First-principles data

A sheet of NbS₂ (+3% in-plane uniaxial strain perpendicular to the shortest lattice vector) was studied in DFT (PBE), where its density of states within about 0.2 eV of the Fermi energy equals 0.902 states/eV per atom, its strain energy per atom equals 7.094 meV per atom and its uniaxial stress (tension positive) equals 2.564 N/m.
BiAs (R3m) was studied in DFT-LDA, where its volume equals 27 Å³/atom.
CuGaSe₂ (P6₃/mmc) (ε_biax = +1.5% in the (0001) plane) was studied in DFT (PBEsol), where its a-axis lattice constant equals 3.846 Å, its c-axis length equals 14.40 Å, its density equals 5.242 g/cm^3, its avg. NN distance r_NN equals 2.334 Å, its minimum first-shell distance around Ga equals 2.602 Å and its largest Ga–ligand distance in the first coordination shell equals 2.602 Å. Experiment gives unstrained CuGaSe2 (chalcopyrite, I-42d) a density of 5.56 g/cm³.
Within r2SCAN+rVV10, Pt₆GeSi₂ (P31m) (ε_biax = +2.25% in the (0001) plane) is found to have a volume of 15 Å³/atom.
Within LAK, MnP-type FeAs (Pnma) (-1.5% biaxial strain in the (100) plane) is found to have a magnetic moment of 0.0 μB per atom.
LaAlSi (I4₁md) (ε_biax = +2% in the (001) plane) was studied in DFT (PBE), where its strain energy per atom equals 7.716 meV per atom and its average in-plane normal stress (+ tensile, − compressive) equals 2.663 GPa.
Au₁₀InBi (C2) (ε_biax = -1.5% in the (100) plane) was studied in DFT (PBEsol), where its computed bandgap energy equals 0.0 eV.
Within DFT (PBEsol), Pu2C3-type Lu₂C₃ is found to have a density of states within about 0.4 eV of the Fermi energy of 0.314 states/eV per atom.
SrCa3Zn2N4 (Amm2) (+1.5% biaxial strain in the (001) plane, other dimensions held) was studied in DFT-LDA, where its hole conductivity effective mass (directional harmonic mean) equals 0.769 mₑ.
ordered Na₀.₅Li₀.₅NbO₃ (R3) (ε_biax = +1.2% in the (0001) plane) was studied in HSE06@PBE, where its computed bandgap energy equals 5.0 eV.
CuGaSSe (I212121) was studied in DFT (PBEsol), where its hole conductivity effective mass (directional harmonic mean) equals 0.179 mₑ.
Within DFT (r2SCAN), ZrCd₃ (I4/mmm) (in the unit cell of ZrAl₃) is found to have an avg. NN distance r_NN of 2.827 Å and a mean distance between the cadmium site and the 12 closest atoms of 2.901 Å.